Computed values

Calculations on a pair of neutral Y and Pb atoms in vacuum (lowest electronic state found, the interaction energy over the bare nuclei's repulsion) with scalar-relativistic r²SCAN (remark: not checked against measurements) yield a screening function (0.8 Å apart) of 0.0127, a screening function (0.9 Å apart) of 0.00884 and a screening function (1 Å apart) of 0.00625. Calculations on a single Mo adatom on Mo(110) with Co in a quarter of its top layer with transition-state theory on RPBE with PBEsol's prefactor (remark: not checked against measurements; the added element's arrangement is assumed; the prefactor is assumed, and may be tenfold off) yield a rate per path of exchange with a surface atom (25 °C) of 1.7e-05 s⁻¹, a rate per path of exchange with a surface atom (100 °C) of 0.049 s⁻¹, a rate per path of exchange with a surface atom (250 °C) of 430 s⁻¹ and a rate per path of exchange with a surface atom (400 °C) of 67000 s⁻¹. With r²SCAN-D4//ωB97X-D3(BJ), we obtain for gaseous TaCl (name: tantalum monochloride) (remark: not checked against measurements; includes a large, rough spin-orbit shift; a ground state's spin is unsure) a vertical ionization energy of 7.24 eV and an adiabatic ionization energy of 7.16 eV. Calculations on e + RuO₂H → H + RuO₂+ + 2e (dissociative ionization, gas phase) with CCSD(T)//ωB97X-D3(BJ) (remark: not checked against measurements; some of this molecule's thresholds have a large triples correction) yield a thermochemical threshold energy at 0 K of 12.50 eV. With rev-vdW-DF2, we obtain for the band of the antisymmetric deformation of CH3 bonded to N (mixed with the antisymmetric deformation of CH3 bonded to Si; 4 modes per cell) at the reacting site after the step SiMe3(NMe2) → SiMe3* + NMe2* on Al₂O₃(0001) (α phase, bare surface) (1.4 nm² cell) (remark: not checked against measurements; the product may have lower forms) an infrared intensity (per cell, field normal to the surface) of 6.5 km/mol. With ωB97X-D3(BJ), we obtain for gaseous Ga(Me-amd) (name: (N,N'-dimethylacetamidinato)gallium) a shortest Ga-N distance (center to ligand) of 2.120 Å, a longest Ga-N distance (center to ligand) of 2.129 Å and a N-Ga-N angle of 62 degrees. Calculations on gaseous CoCl2(NH3) (name: amminedichlorocobalt) with binary-encounter-Bethe (BEB) theory on Hartree-Fock orbitals with an ωB97M-V threshold (remark: not checked against measurements; Hartree-Fock's electronic state may differ from DFT's) yield a peak total electron-impact ionization cross section of 12.2 Å² and an electron energy at the peak of the ionization cross section of 76 eV. Calculations on the reaction C2H3O2* + NH3 → AcOH + NH2* at a full inhibitor layer of acetic acid (bound by AcOH → C2H3O2* + ½ H2; 7.6 per nm²) on clean (0001) surface of ruthenium (1.57 nm² cell, gas at 10 Pa) with transition-state theory on r²SCAN+rVV10 (remark: this method missed its lab check on layers' densities and losses; includes a rearrangement of the surface) yield a log10 of the net rate per site in s⁻¹, ignoring competing reactions (150 °C) of -9.5, a log10 of the net rate per site in s⁻¹, ignoring competing reactions (250 °C) of -7.4, a log10 of the net rate per site in s⁻¹, ignoring competing reactions (350 °C) of -6.1 and a log10 of the net rate per site in s⁻¹, ignoring competing reactions (450 °C) of -5.1. With r²SCAN+rVV10//rev-vdW-DF2, we obtain for the reaction SiFI2* → SiI2* + F* on Si-terminated PtSi(011) (axes b < a < c) (remark: the same calculation in rev-vdW-DF2 missed its lab check) an activation barrier from the adsorbed reactant of 0.72 eV. Calculations on the gas-phase dissociation AlCl(NMe3)⁺ → Al(NMe3)⁺ + Cl with ωB97M-V//ωB97X-D3(BJ) (remark: not checked against measurements) yield a dissociation energy at 0 K of 2.76 eV. With DFT (r2SCAN), we obtain for the Σ5 (210)[001] symmetric tilt grain boundary in diamond-cubic C a shortest C-C distance of 1.49 Å. With r²SCAN with half a core hole, we obtain for an O atom (neighbours Ga at 1.83 Å (which has 4 O), Zn at 1.93 Å (5 O), In at 2.05 Å (5 O)) in amorphous InGaZnO₄ cooled from the melt at 3 K/ps (defect-free, quenched sample 3, 1 eV broadening, energy scale calibrated to ZnO's measured peak) (remark: such values missed their lab check; a learned potential made the glass) an onset of the O K-edge absorption (where the cross-section reaches 0.25 Mb) of 532.00 eV, a centroid of the O K-edge absorption (over 528 to 548 eV) of 538.70 eV, a peak energy of the O K-edge absorption (1st of 3 peaks) of 535.9 eV, a peak energy of the O K-edge absorption (2nd of 3 peaks) of 541.9 eV and a peak energy of the O K-edge absorption (3rd of 3 peaks) of 545.2 eV. Calculations on the ionizing electron–SeO(OH)₂ collision producing SeO(OH) + OH⁺ + 2e in the gas phase with B2GP-PLYP-D3(BJ)//ωB97X-D3(BJ) (remark: not checked against measurements) yield a thermochemical threshold energy at 0 K of 15.73 eV. With binary-encounter-Bethe (BEB) theory on Hartree-Fock orbitals with an ωB97M-V threshold, we obtain for gaseous [InCl3]2 (name: indium trichloride dimer) (remark: not checked against measurements) a peak total electron-impact ionization cross section of 23.7 Å² and an electron energy at the peak of the ionization cross section of 76 eV. Calculations on perovskite SrTiO3 with 1 Mg for Sr in 8 formula units (stress-free, space group Amm2, pseudocubic axes a ≤ b ≤ c) with DFT (LDA) (remark: the same calculation in r2SCAN+rVV10 missed its lab check; the cell is polar, so this may be a frozen ferroelectric's response; omits the quantum motion that keeps real SrTiO3 non-polar) yield a soft-mode frequency along a of 91 cm-1, a soft-mode frequency along b of 211 cm-1, a soft-mode frequency along c of 211 cm-1, a soft-mode share of the ionic permittivity along a of 0.20, a soft-mode share of the ionic permittivity along b of 0.16 and a soft-mode share of the ionic permittivity along c of 0.16. Calculations on zinc blende AlN with Nd on 33.3% of the cation sites (stress-free, one quasi-random Al32Nd16N48 cell) with r²SCAN+rVV10 (remark: the same calculation in HSE06 missed its lab check; 4f levels left out) yield a calculated band gap (counting any defect levels) of 2.7 eV. Calculations on the reaction O-HfCl3* + H2S → O-HfCl2(SH)* + HCl (co-reactant's ligand exchange; following O-H* + HfCl4 → O-HfCl3* + HCl; the grafted Hf is bonded to one O and one OH of the surface) on α-cristobalite SiO2(101) with 4.9 single silanols per nm² (1.63 nm² cell) with ωB97M-V//r²SCAN+rVV10 (remark: r2SCAN+rVV10 missed its lab check on barriers; a higher saddle may lie on the way; a lower path may exist; the saddle covers only part of the step; the saddle may be that of another motion) yield an activation barrier (from the adsorbed state) of 1.10 eV, a transition-state energy (relative to the separated reactants) of 0.56 eV, a reverse barrier (from the adsorbed products) of 0.05 eV and an overall barrier (largest rise from any state to a later one, desorption included) of 1.23 eV. Calculations on gaseous Si(allyl)H3 (name: (allyl)silane) with PBE0-D3(BJ)//ωB97X-D3(BJ) (remark: not checked against measurements) yield a vertical ionization energy of 9.26 eV and an adiabatic ionization energy of 8.67 eV. Calculations on HfO₂ in the tetragonal P42/nmc structure with Sc replacing 6.25% of the cations, charge-balanced by vacancies on 1.56% of the O sites (clamped to the polar phase's (111) plane at -1% biaxial strain, in its own lowest orientation, one quasi-random Hf30Sc2O63 cell) with HSE06 on r²SCAN+rVV10 geometries (remark: not checked against measurements; the tetragonal cell is distorted, and is tetragonal only on average) yield a calculated band gap (counting any defect levels) of 5.9 eV. Calculations on the reaction CH3NHCH2CH2N(CH3)CH3* → CH3N(CH3)CH2CH2NCH3* + H* on Ni/Si-terminated NiSi(111) with harmonic transition-state theory on RPBE//rev-vdW-DF2 yield a log10 of the forward rate constant in s⁻¹ (200 °C) of 9.1, a log10 of the forward rate constant in s⁻¹ (300 °C) of 9.9, a log10 of the forward rate constant in s⁻¹ (400 °C) of 10.4, a log10 of the backward rate constant in s⁻¹ (300 °C, per site at unit coverages) of 1.7 and a log10 of the reaction probability per collision from the gas (300 °C) of -9.8. Calculations on a La dopant on a Mg site (La_Mg) in MgAl₂O₄ spinel in Fd3̄m with hybrid DFT (HSE06) (remark: this charge state isn't settled) yield a distance from the La atom to its nearest neighbour, O (charge +1) of 2.15 Å and a displacement of the La atom from the lattice site (charge +1) of 0.01 Å. With ωB97M-V//ωB97X-D3(BJ), we obtain for the gas-phase dissociation Ni(CO)(CNMe)⁻ → Ni(CO)⁻ + CNMe (CNMe: methyl isocyanide) (remark: not checked against measurements) a dissociation energy at 0 K of 1.80 eV. With r²SCAN+rVV10 on rescaled rev-vdW-DF2 geometries, we obtain for a single S dopant replacing a host atom 1.2 Å under the Cu(110) surface (S relaxes off the site) (remark: the same calculation in rev-vdW-DF2 missed its lab check on pure metals) a substitution energy (S taken from gaseous H2S minus H2, Cu returned to solid Cu) of -1.33 eV and a segregation energy (from the like site 3.7 Å deep, negative if this site is favored) of -2.10 eV. Calculations on a freestanding (101)-oriented HfO₂ thin film 8 cation layers thick, cut from the ferroelectric orthorhombic Pca2_1 phase (polar axis c, with 1 × (Cl⁻ added on the positive face and H⁺ added on the negative face) per 36 Å² cell) with PBEsol on r²SCAN+rVV10 geometries (remark: not checked against measurements) yield a surface energy (mean of both faces, relative to the crystal and free HCl at 0 K) of 1.2 J/m², an energy relative to the bulk monoclinic (P21/c) phase and free HCl at 0 K of 393.3 meV per cation, an energy of the crystal that it was cut from relative to the bulk monoclinic (P21/c) phase of 60.0 meV per cation and an energy change from the bare film (per pair of charges put on the faces, taking up HCl, negative if favorable) of -3.616 eV. Calculations on an In atom (neighbours O at 2.12, 2.16, 2.19, 2.19, 2.32 and 2.37 Å; nearest metal Zn at 2.97 Å; 5.64 Å from the defect) at an O vacancy (charge +1; the missing O was bonded to 1 In, 1 Ga and 2 Zn; nearest metals Ga at 1.9 Å, Zn at 2.0 Å, Zn at 2.4 Å, In at 2.6 Å and In at 3.4 Å) in a-InGaZnO (In:Ga:Zn = 3:1:2) with DFT (r2SCAN) (remark: not checked against measurements; a learned potential made the glass; this method's Ga and In couplings were 30 to 70% too small in two measured radicals; the isotropic part lacks core polarization; this form is never the stable one in HSE06) yield an isotropic ¹¹⁵In hyperfine coupling of 55.6 MHz, a principal ¹¹⁵In hyperfine value (smallest in size) of 53.2 MHz, a principal ¹¹⁵In hyperfine value (middle in size) of 53.6 MHz and a principal ¹¹⁵In hyperfine value (largest in size) of 59.8 MHz. Calculations on Cu(cyclo[CH2CH2CHCHCH2CHCHCH])(hfac) adsorbed on Al-terminated θ-CuAl2(001) (hfac: hexafluoroacetylacetonate) with r²SCAN+rVV10//rev-vdW-DF2 (remark: the same calculation in rev-vdW-DF2 missed its lab check; a pose with a barely broken bond is lower; some starts fell apart, so it may be short-lived) yield a formation energy (against Cu(s), CH4(g), H2O(g), HF(g) and H2(g)) of 16.53 eV. With r²SCAN+rVV10, we obtain for monoclinic (P21/c) ZrO2 with Sc on 6.25% of the cation sites and V on 6.25% of the cation sites (stress-free, one quasi-random Zr28Sc2V2O64 cell) a monoclinic angle of 98.8 degrees and a volume per cation site of 34.82 Å³. Calculations on single Co atom on freestanding 1T-TiS₂ monolayer with two S vacancies at nearest sites on opposite faces (at its deepest site) with r²SCAN+rVV10 yield a distance from the sheet's mid-plane of 1.33 Å, a Bader charge of Co of 0.29 e, a Hirshfeld moment of Co of 1.24 μB, a net spin moment of 3 μB, a shortest Co-S distance of 2.08 Å and a shortest Co-Ti distance of 2.52 Å. Calculations on a B dopant on an Al site next to a N vacancy defect (B_Al–v_N) in AlN (aluminum nitride) (charge -1) with DFT (r2SCAN) yield a Bader charge of N (mean over 2 atoms 2.9 Å from the defect's centre, the lower in value of 2 sorts there) of -2.40 e, a Bader charge of N (one atom 2.9 Å from the defect's centre, the higher in value of 2 sorts there) of -2.32 e, a Bader charge of N (one atom 3.1 Å from the defect's centre) of -2.40 e, a Bader charge of N (one atom 3.2 Å from the defect's centre) of -2.40 e, a Bader charge of Al (one atom 3.5 Å from the defect's centre) of 2.40 e and a Bader charge of N (mean over 2 atoms 3.6 Å from the defect's centre) of -2.39 e. Calculations on Si on N's site in wurtzite GaN in P63mc (net spin 2 μB at charge +1 and 1 μB at charge 0) with HISS + one-dimensional multiphonon theory with HSE06 coupling (remark: one charge is never the lowest (negative U); the same atoms are lower as another defect; the carrier changes its orbital on the way; from an extrapolated curve; such values missed their lab check badly, and real capture can be far faster) yield a direct multiphonon capture cross-section at 300 K (hole capture at charge 0) of 3e-18 cm². Calculations on the aqueous cleavage of the Si-O bond of Si(OSiH3)2F-OSiH3 (a cluster model of SiO2) by HF2⁻ with NH4⁺ (3 further explicit waters, etchant at 1 mol/L, its parts already together, associative path) with r²SCAN-D4/SMD//B3LYP-D4 (remark: this method missed its lab check) yield a Gibbs energy of the reactant complex relative to the separated reactants (25 °C) of 36.9 kJ/mol, a Gibbs energy of the first transition state relative to the separated reactants (Si-F forms, 25 °C) of 40.0 kJ/mol, a Gibbs energy of the intermediate relative to the separated reactants (adduct, 25 °C) of 6.3 kJ/mol, a Gibbs energy of the second transition state relative to the separated reactants (Si-O breaks and H transfer, 25 °C) of 51.9 kJ/mol and a Gibbs energy of the product complex relative to the separated reactants (25 °C) of 6.1 kJ/mol. With harmonic transition-state theory on optB88-vdW//rev-vdW-DF2, we obtain for CH₂CHCHN(CH₂)CH₂* → CH₂NCH₂* + CH₂CHCH* on Si-terminated NiSi₂(111) (remark: the same calculation in rev-vdW-DF2 missed its lab check on barriers) a log10 of the forward rate constant in s⁻¹ (200 °C) of 0.0, a log10 of the forward rate constant in s⁻¹ (300 °C) of 2.4, a log10 of the forward rate constant in s⁻¹ (400 °C) of 4.1 and a log10 of the backward rate constant in s⁻¹ (300 °C, per site at unit coverages) of 0.8.